Calculated properties

| compound | space group | system | method | calculated smallest direct bandgap minus fundamental bandgap of an isolated layer [eV] | IP of the freestanding monolayer [eV] | ΔE_vac across an isolated layer [eV] | calculated bandgap difference ΔEg (isolated layer minus bulk crystal) [eV] | net sheet magnetisation of a free-standing layer [μB per nm²] |
|---|---|---|---|---|---|---|---|---|
| rhombohedral C60 polymer (C) | R-3m | - | r2SCAN+D3 | 0.11 | 5.35 | 0.00 | 0.15 | 0 |
| BiSbS4 | Cmc21 | - | vdW-DF-cx | 0.27 | 5.59 | 0.23 | 0.46 | 0 |
| Bi2PbO4 | P1 | - | optB86b-vdW | 0.00 | 4.57 | 0.35 | 0.10 | 0 |
| GaAgP2S6 | C2 | orbitals: Ag Ga P S | r2SCAN+rVV10 | 0.18 | 6.04 | 0.00 | 0.42 | 0 |
| lithium hafnium chloride | R-3 | - | r2SCAN+D3 | 0.05 | 8.52 | 0.00 | 0.23 | 0 |
| Bi2Po3 | C2/m | - | r2SCAN+D4 | 0.12 | 4.98 | 0.00 | 0.47 | 0 |
| SrZnPbAs2 | R-3m | - | rev-vdW-DF2 | 0.00 | 3.84 | 0.00 | 0.48 | 0 |
| Bi2Pb2O4Se | I4/mmm | orbitals: Bi O Pb Se | r2SCAN+rVV10 | 0.77 | 3.70 | 0.00 | 0.05 | 0 |